First-principles data

compound & case & method & remark & result \\
\hline
Si & zinc–cobalt complex (Zn$_{Si}$–Co$_{i}$), total spin moment of 1 μB in the 0 charge state and 2 μB in the -1 charge state & DD-r2SCAN & the spin is unsure; the carrier changes its orbital on the way; such barriers missed their lab check, and real ones can be far lower & Marcus barrier for conduction-band electron capture by the 0 charge state 1.14 eV; Marcus activation energy for hole capture by the defect in charge state -1 0.17 eV \\
β-Ga$_2$O$_3$ & hafnium–vacancy complex (Hf$_{Ga}$–V$_{Ga}$), at Ga sites with 4 O neighbors (average 1.84 Å) and 4 O neighbors (average 1.84 Å), spin moment 1 μB in the -1 charge state and 0 μB in the -2 charge state, with the -1 charge state in a metastable structure & HISS & it has rearranged away from the named sites; one charge is never the lowest (negative U); the host also self-traps holes; such barriers missed their lab check, and real ones can be far lower & Marcus activation energy for hole capture by the defect in charge state -2 0.07 eV \\
MgO & titanium incorporated on the magnesium sublattice, total spin moment of 0 μB in the +2 charge state and 1 μB in the +1 charge state & DD-r2SCAN & the carrier changes its orbital on the way; such barriers missed their lab check, and real ones can be far lower & Marcus barrier for conduction-band electron capture by the +2 charge state 2.08 eV; classical hole capture barrier at charge +1 from the configuration coordinate diagram 1.19 eV; Marcus activation energy for hole capture by the defect in charge state +1 1.04 eV \\
4H-SiC & sulfur–vacancy complex (S$_{C}$–V$_{C}$), C(h) and C(k) sites, total magnetization 1 μ_B (q = +3) and 0 μ_B (q = +2) & r2SCAN meta-GGA & the pair isn't bound at some charges; such barriers missed their lab check, and real ones can be far lower & Marcus barrier for conduction-band electron capture by the +3 charge state 1.54 eV; classical hole capture barrier at charge +2 from the configuration coordinate diagram 0.04 eV; Marcus activation energy for hole capture by the defect in charge state +2 0.04 eV \\